Simulation summary

PBEsol (partly with r2SCAN force constants) + T-matrix and Boltzmann transport gives arsenic on the zinc site (AsZn) in ZnSe (charge +1, defect conc. 1E20 cm-3, w/o free-carrier scattering) (remark: the same calculation in r2SCAN missed its lab check on dopants that give free carriers; from a small supercell, whose images affect the defect strongly) a κL (300 K, defect mass perturbation only) of 18.1 W m-1 K-1.